Computed values

| Crystal | Symmetry | System | Theory | Remark | Result |
|---|---|---|---|---|---|
| TaSi<sub>5</sub>Mo<sub>2</sub>Ru<sub>4</sub> | I4/mmm, No. 139 | - | DFT (PBEsol) | - | average volume per atom 13.3 Å³ per atom |
| CuAl<sub>3</sub> | Pm-3m, No. 221 | - | hybrid DFT (HSE06) | - | calculated energy band gap 0.00 eV |
| VTaC2 | R-3m | - | DFT (r2SCAN) | - | electronic density of states near the Fermi level (within about 0.2 eV) 0.397 states/eV per atom; mean Fermi speed 5.001 10⁵ m/s; unscreened plasma energy averaged over polarisation directions 5.399 eV; in-plane Drude plasma frequency 5.650 eV; c-axis unscreened plasma energy 4.858 eV; direction-averaged ρλ 9.464 10⁻¹⁶ Ω m² |
| TaW<sub>2</sub>S<sub>2</sub>Se<sub>4</sub> | P3m1, No. 156 | - | optB88-vdW | doubtful: it includes the strain energy of another functional's geometry | formation energy -0.58 eV/atom |
| Sr<sub>2</sub>CuO<sub>4</sub> | I4/mmm, No. 139 | - | HISS | - | lowest optical phonon frequency at Γ (imaginary shown as negative) 128.3 cm^-1 |
| In<sub>5</sub>N<sub>2</sub>P<sub>2</sub>As | R3m, No. 160 | - | DFT (r2SCAN) | - | calculated density 5.600 g/cc; ⟨d<sub>NN</sub>⟩ 2.340 Å; lattice parameter a 3.933 Å; cell length c 49.07 Å; In-site bond distance averaged over the first neighbor shell 2.391 Å |
| CsNa<sub>5</sub>H<sub>4</sub>F<sub>2</sub> | Cmmm, No. 65 | - | DFT (r2SCAN) | - | mean electronic dielectric constant ε<sub>∞</sub> 2.602; direction-averaged n(0) 1.613 |
| KNaCu<sub>2</sub>Se<sub>2</sub> | P-3m1, No. 164 | under biaxial strain of -1% in the (0001) plane | DFT (PBEsol) | - | average volume per atom 21.3 Å³ per atom |
| Mg<sub>2</sub>SnGeS<sub>6</sub> | R3, No. 146 | - | DD-PBE0 | - | calculated energy band gap 1.91 eV |
| Au<sub>6</sub>MgAl | Fm-3m, No. 225 | - | DFT (PBEsol) | - | average volume per atom 16.7 Å³ per atom |
| Ta<sub>3</sub>Nb<sub>5</sub>Pt<sub>2</sub> | Amm2, No. 38 | - | DFT (PBEsol) | - | calculated energy band gap 0.00 eV |
| K<sub>2</sub>ZrH<sub>6</sub> | P-62m, No. 189 | - | DFT (PBEsol) | doubtful: two programs disagree under PBEsol; without LO-TO splitting | top zone-centre optical mode 1370 cm^-1 |